DFT results

- Ta6SnPb [Pm-3, #200]: r2SCAN+rVV10 enthalpy of formation 0.05 eV atom⁻¹
- SbAs7 [Pm, #6], substitutional phosphorus impurity at the arsenic site (site 7 of 7), site fraction 1/28: DFT (LDA) (remark: doubtful: it includes the strain energy of another functional's geometry) substitutional energy 0.16 eV
- WReO6 [P4/mmm, #123], neutral oxygen vacancy (next to 2 Re), 32-atom supercell: DFT-PBEsol density of electronic states g(E) within roughly 0.4 eV on either side of the Fermi level 0.263 states/eV per atom
- moissanite-6H (SiC), substitutional aluminum impurity at the silicon site (site 2 of 3), site fraction 1/24: DFT-PBE lattice parameter along the a axis 3.098 Å, length of lattice vector c 15.25 Å, mean dopant-site bond length (CN = 4) 1.986 Å, relative variation of the volume per atom 0.677 %
- SrPtSb3 [Fmm2, #42]: DFT-PBE density of electronic states g(E) within roughly 0.4 eV on either side of the Fermi level 0.480 states/eV per atom, highest Γ-point phonon frequency of the simulation cell 151.1 cm⁻¹
- Si2CGe [Cm]: DFT (r2SCAN) density of electronic states g(E) within roughly 0.4 eV on either side of the Fermi level 0.079 states/eV per atom
- PdNb2S6, nanosheet: DFT (r2SCAN) (remark: doubtful: it includes the strain energy of another functional's geometry) enthalpy of formation -0.97 eV atom⁻¹
- CoNi2Si6 [P-3m1, #164], neutral cobalt-on-silicon antisite defect (next to 4 Ni), 36-atom supercell: DFT-PBE avg. 1NN radial relaxation around the defect (+ outward, − inward) 0.105 Å, maximum host-atom displacement 0.156 Å
- FeCoB2 [Pmc21, #26]: DFT-PBE density of electronic states g(E) within roughly 0.2 eV on either side of the Fermi level 0.548 states/eV per atom, spin polarisation near the Fermi level -62.94 %, maximum local spin moment 1.125 μ_B
- ZrTa2C3 [P-3m1, #164], (10-10) facet, 11.0-Å-thick slab: r2SCAN+SOC work function 4.49 eV
- CrOCl, substitutional selenium impurity at the chlorine site in a sheet, 25% Se substitution: PBEsol+U net spin magnetization integrated over the cell 11 μ_B, maximum local spin moment 2.630 μ_B
- ordered Sn0.375Si0.125Ge0.5 [P3m1, #156], substitutional antimony impurity at the silicon site, site fraction 1/4: DFT-PBEsol substitutional energy 0.01 eV